Crystal; Symmetry; System; Method; Result; observed
MoGa2; P6222; -; r²SCAN; "density 8.58 g/cc; signed distance to the hull of all other phases (positive above) 138 meV per atom; cohesion energy 3.82 eV/atom; DOS at E_F 0.84 per eV per atom"; -
La₇LuAg₈O₁₆; #166; -; B3LYP; "density 6.00 g/cc; signed distance to the hull of all other phases (positive above) 13 meV per atom"; -
Y₃Ni₄Ge₄; #71; -; r²SCAN; "density 6.89 g/cc; signed distance to the hull of all other phases (positive above) 8 meV per atom; cohesion energy 5.00 eV/atom; DOS at E_F 0.62 per eV per atom"; -
MgCo₄B₄; #137; -; r²SCAN; "density 6.23 g/cc; signed distance to the hull of all other phases (positive above) 48 meV per atom; cohesion energy 5.26 eV/atom; DOS at E_F 0.35 per eV per atom"; -
Fe3Ir13; Im-3m; -; r²SCAN; "density 19.89 g/cc; signed distance to the hull of all other phases (positive above) 20 meV per atom; cohesion energy 6.73 eV/atom; DOS at E_F 0.80 per eV per atom"; -
B3 beryllium sulfide; -; -; r²SCAN; "density 2.35 g/cc; signed distance to the hull of all other phases (positive above) -1225 meV per atom; cohesion energy 4.59 eV/atom"; density = 2.36 g/cm³ (cubic, 298 K), cohesive energy = 200.8 kcal/mol (zincblende)
Hf2MoHg; P4/mmm; -; r²SCAN; "density 13.83 g/cc; signed distance to the hull of all other phases (positive above) -29 meV per atom; cohesion energy 4.89 eV/atom; DOS at E_F 0.60 per eV per atom"; -
VHSe₂; #160; -; r²SCAN+rVV10; "density 5.77 g/cc; signed distance to the hull of all other phases (positive above) 30 meV per atom; cohesion energy 3.78 eV/atom"; -
Sr₃Zn₂Bi₄; #12; -; r²SCAN+rVV10; "density 7.26 g/cc; signed distance to the hull of all other phases (positive above) 25 meV per atom; cohesion energy 2.86 eV/atom; DOS at E_F 0.17 per eV per atom"; -
CaMg₃O₄; #221; -; r²SCAN+rVV10; "density 3.47 g/cc; signed distance to the hull of all other phases (positive above) 155 meV per atom; cohesion energy 5.32 eV/atom"; -
AgZnGaS₃; #20; -; r²SCAN; "density 4.51 g/cc; signed distance to the hull of all other phases (positive above) 15 meV per atom; cohesion energy 3.41 eV/atom"; -
Y₅HfN₆; #12; -; r²SCAN+rVV10; "density 7.04 g/cc; signed distance to the hull of all other phases (positive above) -14 meV per atom; cohesion energy 6.82 eV/atom; DOS at E_F 0.12 per eV per atom"; -
MgCdO₂; #166; -; r²SCAN; "density 6.27 g/cc; signed distance to the hull of all other phases (positive above) 59 meV per atom; cohesion energy 4.17 eV/atom"; -
Pd₃CuZn₄; #123; -; r²SCAN; "density 9.81 g/cc; signed distance to the hull of all other phases (positive above) 20 meV per atom; cohesion energy 3.21 eV/atom; DOS at E_F 0.28 per eV per atom"; -
Ho₃GaS₆; #36; -; r²SCAN+rVV10; "density 5.67 g/cc; signed distance to the hull of all other phases (positive above) -5 meV per atom"; -
W₅₄N; #123; no spin; r²SCAN; "density 19.04 g/cc; cohesion energy 7.88 eV/atom; DOS at E_F 0.449 per eV per atom"; -
TiGeSi; #43; -; r²SCAN; "density 5.53 g/cc; signed distance to the hull of all other phases (positive above) 97 meV per atom; cohesion energy 4.84 eV/atom; DOS at E_F 0.36 per eV per atom"; -
half-Heusler ScNiSb; F-43m; -; r²SCAN; "density 6.67 g/cc; signed distance to the hull of all other phases (positive above) -239 meV per atom; cohesion energy 4.73 eV/atom"; -
Na₂Pt₃Ga; #166; -; r²SCAN; "density 11.18 g/cc; signed distance to the hull of all other phases (positive above) -63 meV per atom; cohesion energy 4.24 eV/atom; DOS at E_F 0.34 per eV per atom"; -
ThNi; #62; -; r²SCAN; "density 11.27 g/cc; signed distance to the hull of all other phases (positive above) -8 meV per atom; cohesion energy 5.68 eV/atom; DOS at E_F 0.80 per eV per atom"; -
Al₂SiTe; #122; -; r²SCAN+rVV10; "density 3.32 g/cc; signed distance to the hull of all other phases (positive above) 42 meV per atom; cohesion energy 3.88 eV/atom"; -
Ba₅Sb₂O₂; #123; -; r²SCAN; "density 5.26 g/cc; signed distance to the hull of all other phases (positive above) 34 meV per atom; cohesion energy 4.29 eV/atom"; -
NaGaO2; Pna21; -; r²SCAN+rVV10; "density 4.00 g/cc; signed distance to the hull of all other phases (positive above) 10 meV per atom; cohesion energy 4.56 eV/atom"; density = 3.91 g/cm³ (β-NaFeO2 type)
Y₂Rh₉B₆; #191; -; r²SCAN; "density 8.48 g/cc; signed distance to the hull of all other phases (positive above) -32 meV per atom; cohesion energy 6.25 eV/atom; DOS at E_F 0.18 per eV per atom"; -
CuAlP₂S₆; #146; -; r²SCAN+rVV10; "density 2.90 g/cc; signed distance to the hull of all other phases (positive above) 3 meV per atom; cohesion energy 3.89 eV/atom"; -
FeZn₇; #200; -; r²SCAN; "density 7.44 g/cc; signed distance to the hull of all other phases (positive above) 162 meV per atom; cohesion energy 1.72 eV/atom; DOS at E_F 0.42 per eV per atom"; FeZn7 (δ1, P63/mmc): density = 7.25 g/cm³
Zr₄CuGe; #124; -; r²SCAN; "density 7.05 g/cc; signed distance to the hull of all other phases (positive above) 42 meV per atom; cohesion energy 5.51 eV/atom; DOS at E_F 1.09 per eV per atom"; -
Hf₂ZrN₄; #62; -; r²SCAN+rVV10; "density 9.85 g/cc; signed distance to the hull of all other phases (positive above) -9 meV per atom; cohesion energy 7.44 eV/atom"; -
Zn15Ge17O48; R3; no spin; r²SCANh; density 6.26 g/cc; -
Sc₃Mg₃Pd₂; #189; -; r²SCAN; "density 4.24 g/cc; signed distance to the hull of all other phases (positive above) 6 meV per atom; cohesion energy 3.66 eV/atom; DOS at E_F 0.63 per eV per atom"; -
Sm₂InTe; #63; -; r²SCAN+rVV10; "density 7.52 g/cc; signed distance to the hull of all other phases (positive above) -23 meV per atom; DOS at E_F 0.48 per eV per atom"; -
CsFe(SO₄)₂; #147; -; r²SCAN+U; "density 3.43 g/cc; signed distance to the hull of all other phases (positive above) -42 meV per atom"; -